r2SCAN with HSE06 band edges run on Ag4CdSi2S7 (space group Cc), Al on Si's site, site 4a at 0.35 0.33 0.79 finished: acceptor ionization energy (-/0) = 0.18 eV, (-/0) defect level below the bottom of the conduction band = 2.20 eV
r2SCAN+U+rVV10 run on CuMnCl₄ (space group P2/m) finished: net magnetization = 0.67 Bohr magnetons per atom